Within transition-state theory on rev-vdW-DF2//r2SCAN+rVV10, dichlorobis(cyclopentadienyl)hafnium adsorbed on a full inhibitor layer of bis(dimethylamino)dimethylsilane (bound by SiMe2(NMe2)2 → SiC4H12N* + C2H6N*; 1.3 per nm²) on bare W(110) (1.48 nm² cell, gas at 10 Pa) (remark: not checked against measurements; the inhibitors move aside, over an unknown barrier; with estimated vibrations) is found to have a log10 of the equilibrium fractional coverage by the intact molecule, ignoring reactions (250 °C) of -11.5.
(cyclopentadienyl)tris(dimethylamido)hafnium adsorbed on Si(100)-(2×1) with H-Si-Si-H surface dimers (one H per dimer atom) (A = 1.18 nm², P = 10 Pa) was studied in transition-state theory on rev-vdW-DF2//r2SCAN+rVV10 (remark: not checked against measurements), where its log10 of the equilibrium fractional coverage by the intact molecule, ignoring reactions (250 °C) equals -9.8.
3-hexyne adsorbed on clean TiN(100) (A = 1.16 nm², P = 10 Pa) was studied in transition-state theory on rev-vdW-DF2//r2SCAN+rVV10 (remark: not checked against measurements), where its log10 of the equilibrium fractional coverage by the intact molecule, ignoring reactions (250 °C) equals -6.7.
Pentakis(dimethylamido)tantalum adsorbed on amorphous Si3N4 surface with 4.3 NH2 nm⁻² and 4.3 NH nm⁻² (A = 1.16 nm², P = 10 Pa) was studied in transition-state theory on HSE06-D3(BJ)//r2SCAN+rVV10 (remark: not checked against measurements; one patch of a glass that a learned potential made; the slab has a lower form), where its log10 of the equilibrium fractional coverage by the intact molecule, ignoring reactions (250 °C) equals -4.9.
MoO2Cl2 adsorbed on a full inhibitor layer of phenol (bound by phenol → C6H5O* + ½ H2; 2.6 per nm²) on clean Mo(110) (A = 1.54 nm², P = 10 Pa) was studied in transition-state theory on optB88-vdW//r2SCAN+rVV10 (remark: not checked against measurements; with estimated vibrations), where its log10 of the equilibrium fractional coverage by the intact molecule, ignoring reactions (400 °C) equals -9.8.
Within transition-state theory on ωB97M-V//r2SCAN+rVV10, PH3 adsorbed on SiOCH, modeled as methylated amorphous SiO2 with 2.8 Si-CH3 and 1.4 OH per nm² (A = 1.45 nm², P = 10 Pa) (remark: not checked against measurements; one patch of a glass that a learned potential made; the slab may have a lower form) is found to have a log10 of the equilibrium fractional coverage by the intact molecule, ignoring reactions (250 °C) of -7.0.
Within transition-state theory on HSE06-D3(BJ)//r2SCAN+rVV10, HfCl4 adsorbed on a full inhibitor layer of acetic acid (bound by AcOH + OH* → C2H3O2* + H2O; 3.4 per nm²) on a-WO3 surface (4.1 OH nm⁻²) representing the native oxide of tungsten (A = 1.46 nm², P = 10 Pa) (remark: not checked against measurements; one patch of a glass that a learned potential made; with estimated vibrations) is found to have a log10 of the equilibrium fractional coverage by the intact molecule, ignoring reactions (250 °C) of -0.7.
Dicarbonyl(cyclopentadienyl)(ethyl)ruthenium adsorbed on a full inhibitor layer of butanethiol (bound by BuSH → C4H9S* + ½ H2; 5.7 per nm²), less one molecule per cell, on clean Ru(0001) (A = 1.57 nm², P = 10 Pa) was studied in transition-state theory on r2SCAN+rVV10 (remark: not checked against measurements; with estimated vibrations), where its log10 of the equilibrium fractional coverage by the intact molecule, ignoring reactions (250 °C) equals -9.1.
(cyclopentadienyl)tris(dimethylamido)hafnium adsorbed on a full inhibitor layer of trichloro(propyl)silane (bound by Si(nPr)Cl3 + H* → SiC3H7Cl2* + HCl; 2.5 per nm²), less one molecule per cell, on amorphous HfO2 with 6.7 OH per nm² (1.19 nm² cell, gas at 10 Pa) was studied in transition-state theory on ωB97M-V//r2SCAN+rVV10 (remark: not checked against measurements; one patch of a glass that a learned potential made; with estimated vibrations), where its log10 of the equilibrium fractional coverage by the intact molecule, ignoring reactions (250 °C) equals -4.1.
HfCl4 adsorbed on a full inhibitor layer of acetic acid (bound by AcOH → C2H3O2* + ½ H2; 6.7 per nm²) on clean Cu(111) (A = 1.48 nm², P = 10 Pa) was studied in transition-state theory on rev-vdW-DF2//r2SCAN+rVV10 (remark: not checked against measurements; the inhibitors move aside, over an unknown barrier; with estimated vibrations), where its log10 of the equilibrium fractional coverage by the intact molecule, ignoring reactions (250 °C) equals -5.6.
MoCl5 adsorbed on a full inhibitor layer of butylphosphonic acid (bound by BuPO3H2 + OH* → PC4H10O3* + H2O; 5.4 per nm²) on amorphous Al2O3 with 7.2 OH/nm² (A = 1.11 nm², P = 10 Pa) was studied in transition-state theory on HSE06-D3(BJ)//r2SCAN+rVV10 (remark: not checked against measurements; one patch of a glass that a learned potential made; the reference layer relaxed to a lower form; the slab has a lower form; with estimated vibrations), where its log10 of the equilibrium fractional coverage by the intact molecule, ignoring reactions (400 °C) equals -9.0.
HfCl4 adsorbed on a full inhibitor layer of (dimethylamino)trimethylsilane (bound by SiMe3(NMe2) + H* → SiC3H9* + C2H7N; 3.4 per nm²), less one molecule per cell, on amorphous InGaZnO4 with 6.9 OH/nm² (A = 1.16 nm², P = 10 Pa) was studied in transition-state theory on r2SCAN+rVV10 (remark: not checked against measurements; it binds more strongly between the inhibitors; one patch of a glass that a learned potential made; the slab has a lower form; with estimated vibrations), where its log10 of the equilibrium fractional coverage by the intact molecule, ignoring reactions (250 °C) equals -8.6.